First-principles data

According to MS-B86bl, the neutral S_Se defect in Y2SSe2 (Immm) (35-atom cell, from the pure elements) (remark: doubtful: it includes the strain energy of another functional's geometry) has an energy of formation of -0.36 eV. At the HSE06 level, the Co_Zn defect (site 2 of 3) in Y2AgZn4Al3 (C222) (1 in 12) (remark: doubtful: it includes the strain energy of another functional's geometry) shows a substitution energy of 0.87 eV. At the PBEsol level, CuHfNS (R-3m) shows an E_f of -1.17 eV atom⁻¹. According to PBEsol, the neutral V_Ni defect (next to 10 Ni and 2 Sb) in Ni8Sb (I4/mmm) (27-atom cell, Ni-rich) has an energy of formation of 1.04 eV. According to r2SCAN+rVV10, the Al_Pt defect in RhPtSi (F-43m) (1 in 8) has a substitution energy of 0.65 eV. At the PBEsol+DMFT level, the (10-11) face of HfFe6Sn6 (P6/mmm) (4.1 Å film) (remark: not the ground state) shows a maximum dynamically screened moment of a d shell in the paramagnetic state of 2.082 μ_B and a maximum short-time (τ = 0) d-shell moment of 2.489 μ_B. According to HSE06, the neutral V_Se defect (site 4 of 4) in a sheet of Hf3TaSe8 (36-atom cell, from the pure elements) (remark: doubtful: it includes the strain energy of another functional's geometry) has an energy of formation of 2.71 eV. At the HSEsol level, a (100)-oriented film of YNi2Sb2 (about 9 Å thick (on the ordered crystal's own axes), with Pd for the outermost Ni) shows an electron work function of 4.48 eV. According to r2SCAN+rVV10, the (110) face of Rh3NiGa2 (P4/mmm) (8.4 Å film) has a computed E_gap of 0.00 eV. At the HSE12s level, the (11-20) surface of Li2SrSe2 (P-3m1) (12.9 Å film) shows a computed minimum direct band gap of 3.613 eV. According to HISS, the Cu_Ga defect in LaRh2GaGe (I4mm) (1 in 5) has a mean density of states in a window of roughly ±0.4 eV centred on E_F of 0.354 states/eV per atom. At the SCAN+rVV10 level, the Sb_Sn defect in Sc6PtSn2 (P31m) (1 in 12) (remark: doubtful: it includes the strain energy of another functional's geometry) shows a substitution energy of -0.44 eV. According to r2SCAN+SOC, the (100) face of V8Mo (I4/mmm) (17.9 Å film) has a mean density of states in a window of roughly ±0.2 eV centred on E_F of 1.238 states/eV per atom. At the r²SCAN level, the (100) face of TaW6 (I4/mmm) (7.9 Å film) shows an electron work function of 4.15 eV. According to MS0, a neutral Hg vacancy in Mg3HgS4 (Cmmm) (32-atom cell, from the pure elements) (remark: doubtful: it includes the strain energy of another functional's geometry) has an energy of formation of 1.52 eV. At the r²SCAN level, Hf3Cd2HgGa6 (C2/m) shows a mean density of states in a window of roughly ±0.4 eV centred on E_F of 0.302 states/eV per atom and a mixing energy relative to HfHgGa2 and HfCdGa2 in the P4/mmm structure of -0.325 meV per atom. According to r2SCAN+D3(BJ)-ATM, Zn4In4PO9 (Cm) (close pair) (remark: doubtful) has a pair binding energy (negative = bound) of -1.163 eV. According to PBEsol+SOC, the (100) face of EuGa2Al2 (I4/mmm) (4.2 Å film) has a mean density of states in a window of roughly ±0.2 eV centred on E_F of 1.276 states/eV per atom, a largest local spin magnetic moment μ_spin of 6.555 μ_B and a maximum absolute site-resolved orbital moment m_orb of 0.368 μ_B. According to PBEsol, a neutral Ga vacancy (site 3 of 5) in Ca2Ga7Ge (P-4m2) (30-atom cell) has an average nearest-neighbor outward relaxation at the defect site of -0.292 Å and a largest atomic shift in the host crystal of 0.309 Å. According to HSE06+D3(BJ), a nanosheet of Hf4NbS10 (C2/m) (1 layer) has a computed E_gap of 0.00 eV. According to MS1, a neutral As vacancy in CsH6AsC2Se2 (C2/c) (48-atom cell, from the pure elements) (remark: doubtful: it includes the strain energy of another functional's geometry) has an energy of formation of 1.67 eV. At the HSEsol level, the neutral V_S defect (next to 1 As and 2 In) in a sheet of InAsS3 (20-atom cell) shows a computed largest energy gap near the Fermi level of 1.375 eV and a computed E_LUMO − E_HOMO of 1.375 eV. At the r²SCAN level, MnFePdNi (P3m1) (remark: doubtful: it includes the strain energy of another functional's geometry) shows an E_f of 0.19 eV atom⁻¹. At the SOGGA level, the (101) surface of Ru2CuAl3 (P4/mmm) (11.4 Å film) shows an electron work function of 3.93 eV.